Computed values

We ran LDA (VWN) on Fe6CoNi (P-6m2) (remark: doubtful) and found that its spin polarisation near the Fermi level is -23.87 %.
We ran DFT-LDA on PuSbTe (P4/nmm) and found that its volume is 26 Å³/atom.
We ran r2SCAN meta-GGA on cubic BaTiO3 (Pm-3m) (-2.4% biaxial strain in the (001) plane, other dimensions held) and found that its mean in-plane stress, positive in tension is -11.92 GPa.
We ran DFT (PBEsol) on Mn2Mo3Pt2Ni3 (P4/mmm) ((110) biaxial strain, ε = +2%) and found that its density of states within about 0.2 eV of the Fermi level is 0.871 states/eV per atom, its spin polarisation near the Fermi level is -5.64 %, its energy relative to the unstrained cell is 8.954 meV/atom and its mean in-plane stress, positive in tension is 5.157 GPa.
We ran r2SCAN meta-GGA on Tl4MnSnF12 (R-3m) and found that its hole mass (harmonic mean over directions) is 2.144 m_e and its largest spin moment on one atom is 2.767 μB.
We ran PET-OMat-S (machine-learned potential) on Pt4AuCu5 (P4/mmm) and found that its bulk modulus is 176 GPa.
We ran PET-OMAD-S (machine-learned potential) on Mg4Sn3S7 (Imm2) and found that its shear modulus (Hill average) is 19.90 GPa, its Young's modulus (Hill average) is 54.14 GPa, its Poisson's ratio (Hill average) is 0.360, its longitudinal speed of sound in a polycrystal is 4.798 km/s, its transverse speed of sound in a polycrystal is 2.241 km/s and its elastic Debye temperature is 275.4 K.
We ran HSE06 hybrid DFT on Sr2Zr3O8 (C2/m) (at 8 GPa) and found that its longest distance from Zr to its first shell of neighbours is 2.197 Å and its change in volume is -6.114 %.